Simulation summary

- adlayer of Cp on Mo(321), 1.11 nm² cell: optB88-vdW//rev-vdW-DF2 (remark: not checked against measurements) adlayer formation energy per adsorbate at 0.9/nm², with gaseous CH4 and H2 as reference states 3.16 eV, adlayer formation energy per adsorbate at 1.8/nm², with gaseous CH4 and H2 as reference states 3.23 eV, adlayer formation energy per adsorbate at 2.7/nm², with gaseous CH4 and H2 as reference states 3.41 eV, adlayer formation energy per adsorbate at 3.6/nm², with gaseous CH4 and H2 as reference states 3.92 eV
- NH adsorbed on Ru(10-11), 0.93 nm² cell: RPBE//rev-vdW-DF2 (remark: the surface itself rearranges; a forced packing, past saturation) adlayer formation energy per adsorbate at 16.2/nm², with gaseous NH3 and H2 as reference states 0.97 eV
- an adlayer of SiH on Pt(111), 1.29 nm² cell: optB88-vdW//rev-vdW-DF2 (remark: the surface itself rearranges) adlayer formation energy per adsorbate at 7.0/nm², with gaseous SiH4 and H2 as reference states -1.88 eV
- an adlayer of CN on Ru/Si-terminated CsCl-type RuSi(110), 0.97 nm² cell: r²SCAN+rVV10//rev-vdW-DF2 (remark: not checked against measurements; the surface itself rearranges; lies above a mixture of thinner and denser layers in rev-vdW-DF2) E_f/adsorbate (mean) at 7.2 per nm², gas references CH4, NH3 and H2 3.20 eV, E_f/adsorbate (mean) at 9.3 per nm², gas references CH4, NH3 and H2 3.39 eV, E_f/adsorbate (mean) at 10.3 per nm², gas references CH4, NH3 and H2 3.51 eV
- cobalt (0001) substrate carrying an adsorbed layer of atomic fluorine, 0.85 nm² cell: optB88-vdW//rev-vdW-DF2 (remark: not checked against measurements) average formation energy per adsorbate with respect to F2 gas, 1.2 adsorbates/nm² -3.22 eV, average formation energy per adsorbate with respect to F2 gas, 4.7 adsorbates/nm² -3.25 eV, average formation energy per adsorbate with respect to F2 gas, 7.1 adsorbates/nm² -3.23 eV, average formation energy per adsorbate with respect to F2 gas, 9.4 adsorbates/nm² -3.18 eV, average formation energy per adsorbate with respect to F2 gas, 11.8 adsorbates/nm² -3.10 eV, average formation energy per adsorbate with respect to F2 gas, 14.1 adsorbates/nm² -3.01 eV
- CH adlayer/C49-TiSi2(021) (Si-terminated, a < c < b), 1.36 nm² cell: r²SCAN+rVV10//rev-vdW-DF2 (remark: not checked against measurements) adlayer formation energy per adsorbate at 0.7/nm², with gaseous CH4 and H2 as reference states 0.67 eV, adlayer formation energy per adsorbate at 2.2/nm², with gaseous CH4 and H2 as reference states 0.62 eV, adlayer formation energy per adsorbate at 3.7/nm², with gaseous CH4 and H2 as reference states 0.61 eV, adlayer formation energy per adsorbate at 4.4/nm², with gaseous CH4 and H2 as reference states 0.81 eV, adlayer formation energy per adsorbate at 5.9/nm², with gaseous CH4 and H2 as reference states 1.10 eV, adlayer formation energy per adsorbate at 7.4/nm², with gaseous CH4 and H2 as reference states 1.28 eV
- CH3O* on Ni-terminated δ-Ni2Si(100) (b < a < c), 1.05 nm² cell: RPBE//rev-vdW-DF2 (remark: not checked against measurements; the surface itself rearranges) E_f/adsorbate (mean) at 8.6 per nm², gas references CH4, H2O and H2 1.56 eV, E_f/adsorbate (mean) at 9.6 per nm², gas references CH4, H2O and H2 1.66 eV
- an adlayer of Al(CH3) on Al-terminated Al3Ta(110), 1.4 nm² cell: RPBE//rev-vdW-DF2 (remark: not checked against measurements) E_f per adsorbate at 0.7 nm⁻² (average, referenced to Al(s), CH4(g) and H2(g)) 0.87 eV, E_f per adsorbate at 5.7 nm⁻² (average, referenced to Al(s), CH4(g) and H2(g)) 0.53 eV, E_f per adsorbate at 8.6 nm⁻² (average, referenced to Al(s), CH4(g) and H2(g)) 0.63 eV, E_f per adsorbate at 9.3 nm⁻² (average, referenced to Al(s), CH4(g) and H2(g)) 0.73 eV, E_f per adsorbate at 10.0 nm⁻² (average, referenced to Al(s), CH4(g) and H2(g)) 0.85 eV, E_f per adsorbate at 11.5 nm⁻² (average, referenced to Al(s), CH4(g) and H2(g)) 1.12 eV
- adlayer of hfac on Ir(111), 1.61 nm² cell, hfac: hexafluoroacetylacetonate: optB88-vdW//rev-vdW-DF2 (remark: not checked against measurements) average formation energy per adsorbate at a coverage of 0.6 nm⁻², relative to gas-phase H2O, CH4, HF and H2 8.30 eV, average formation energy per adsorbate at a coverage of 1.9 nm⁻², relative to gas-phase H2O, CH4, HF and H2 8.14 eV, average formation energy per adsorbate at a coverage of 2.5 nm⁻², relative to gas-phase H2O, CH4, HF and H2 8.23 eV, average formation energy per adsorbate at a coverage of 3.1 nm⁻², relative to gas-phase H2O, CH4, HF and H2 8.54 eV
- Al(CH3)(ads) on Al3Sc(111), mixed Al–Sc termination, 1.16 nm² cell: rev-vdW-DF2 (remark: not checked against measurements; at best metastable in rev-vdW-DF2; a forced packing, past saturation) E_f per adsorbate at 11.2 nm⁻² (average, referenced to Al(s), CH4(g) and H2(g)) 0.66 eV
- Si-terminated RhSi(011) surface (MnP type, axes b < a < c) with adsorbed I atoms, 1.58 nm² cell: RPBE//rev-vdW-DF2 (remark: not checked against measurements) average formation energy per adsorbate with respect to I2 gas, 10.1 adsorbates/nm² -0.35 eV
- nitrogen adatom layer on the CoAl(110) surface exposing both aluminum and cobalt, 0.91 nm² cell: r²SCAN+rVV10//rev-vdW-DF2 (remark: not checked against measurements; the surface itself rearranges; the energy of spin polarization is rev-vdW-DF2's; the slab's lower magnetic state isn't used) average formation energy per adsorbate with respect to N2 gas, 11.0 adsorbates/nm² -0.41 eV, average formation energy per adsorbate with respect to N2 gas, 13.2 adsorbates/nm² -0.29 eV
- an adlayer of N(CH3)2 on Si-terminated hexagonal MoSi2(10-11), 1.07 nm² cell: optB88-vdW//rev-vdW-DF2 (remark: not checked against measurements; the surface itself rearranges; at best metastable in rev-vdW-DF2; may be far too high, as forms that rebuild the surface were set aside) E_f/adsorbate (mean) at 7.5 per nm², gas references CH4, NH3 and H2 2.32 eV
- an adlayer of atomic F on Si-terminated Mo5Si3(110), 1.01 nm² cell: r²SCAN+rVV10//rev-vdW-DF2 (remark: not checked against measurements; the surface itself rearranges; at best metastable in rev-vdW-DF2; may be far too high, as forms that rebuild the surface were set aside) average formation energy per adsorbate with respect to F2 gas, 17.9 adsorbates/nm² -3.66 eV
- adsorbate layer of N(CH3)2 on RuAl(100) with Al termination, 1.07 nm² cell: r²SCAN+rVV10//rev-vdW-DF2 (remark: not checked against measurements; a forced packing, past saturation; the program warned about an electronic state) E_f/adsorbate (mean) at 7.4 per nm², gas references CH4, NH3 and H2 2.59 eV
- BH adsorbed on Rh(211), 1.07 nm² cell: rev-vdW-DF2 adlayer formation energy per adsorbate at 20.6/nm², with gaseous BH3 and H2 as reference states -1.69 eV, adlayer formation energy per adsorbate at 22.5/nm², with gaseous BH3 and H2 as reference states -1.61 eV